We ran PET-OMat-S (machine-learned potential) on TaCu3SeS3 (space group R3m, #160) and found that its Hill-averaged shear modulus GH is 23.52 GPa, its Young's modulus E in the Hill approximation is 58.34 GPa, its ω_max(Γ) of the simulation cell is 404.6 cm^-1, its Cu3TaS4–Cu3TaSe4 mixing energy (P-43m endmembers as reference) is -2.341 meV per atom, its Voigt-Reuss-Hill Poisson ratio ν_VRH is 0.240 and its polycrystalline longitudinal sound velocity is 3.619 km s⁻¹.
We ran PET-MAD-S 1.6 (machine-learned potential) on the vanadium bismuth antimonide V6BiSb3 (space group R3m, #160) and found that its Hill-averaged shear modulus GH is 38.70 GPa, its Young's modulus E in the Hill approximation is 104.0 GPa, its ω_max(Γ) of the simulation cell is 270.9 cm^-1, its Voigt-Reuss-Hill Poisson ratio ν_VRH is 0.343, its polycrystalline longitudinal sound velocity is 4.476 km s⁻¹ and its S-wave velocity of the polycrystalline material is 2.186 km s⁻¹.
We ran PET-OMat-S (machine-learned potential) on Al3GaIn2SbAs5 (space group Cm, #8) and found that its Hill-averaged shear modulus GH is 31.75 GPa, its Young's modulus E in the Hill approximation is 80.00 GPa, its ω_max(Γ) of the simulation cell is 334.5 cm^-1, its In2GaAl3Sb6–In2GaAl3As6 mixing energy (Cm endmembers as reference) is 10.32 meV per atom, its Voigt-Reuss-Hill Poisson ratio ν_VRH is 0.260 and its empirical Vickers hardness estimate is 4.795 GPa.
We ran PET-OMat-S (machine-learned potential) on Co6ZrSi5Ge (space group P6mm, #183) and found that its Hill-averaged shear modulus GH is 120.7 GPa, its Young's modulus E in the Hill approximation is 299.9 GPa, its ω_max(Γ) of the simulation cell is 469.6 cm^-1, its ZrCo6Ge6–ZrCo6Si6 mixing energy (P6/mmm endmembers as reference) is -7.604 meV per atom, its Voigt-Reuss-Hill Poisson ratio ν_VRH is 0.243 and its polycrystalline longitudinal sound velocity is 7.193 km s⁻¹.
We ran GGA-PBEsol on TiHfPbCaO6 (space group Pm, #6) and found that its Hill-averaged shear modulus GH is 46.93 GPa, its Young's modulus E in the Hill approximation is 124.8 GPa, its ω_max(Γ) of the simulation cell is 775.5 cm^-1, its Voigt-Reuss-Hill Poisson ratio ν_VRH is 0.330, its polycrystalline longitudinal sound velocity is 5.038 km s⁻¹ and its S-wave velocity of the polycrystalline material is 2.540 km s⁻¹.
We ran SevenNet-0 (machine-learned potential) on GaAl3MgCdO8 (space group R3m, #160) and found that its Hill-averaged shear modulus GH is 64.04 GPa, its Young's modulus E in the Hill approximation is 170.8 GPa, its ω_max(Γ) of the simulation cell is 787.8 cm^-1, its CdMgGa4O8–CdMgAl4O8 mixing energy (F-43m endmembers as reference) is 0.897 meV per atom, its Voigt-Reuss-Hill Poisson ratio ν_VRH is 0.333 and its polycrystalline longitudinal sound velocity is 7.410 km s⁻¹.
When the indium gallium aluminum arsenide In3Ga2Al2As7 (space group R3m, #160) is calculated with MACE-MPA-0 (machine-learned potential), the Hill-averaged shear modulus GH is 24.63 GPa, the Young's modulus E in the Hill approximation is 64.74 GPa, the C11 is 98.88 GPa, the C12 is 40.74 GPa, the C13 is 32.99 GPa and the C33 is 111.3 GPa.
We ran PET-MAD-S 1.6 (machine-learned potential) on the hafnium tantalum silicide HfTa2Si6 (space group C222, #21) and found that its Hill-averaged shear modulus GH is 125.1 GPa, its Young's modulus E in the Hill approximation is 297.2 GPa, its Voigt-Reuss-Hill Poisson ratio ν_VRH is 0.188, its polycrystalline longitudinal sound velocity is 6.068 km s⁻¹, its S-wave velocity of the polycrystalline material is 3.761 km s⁻¹ and its elastic Debye temperature θD is 502.9 K.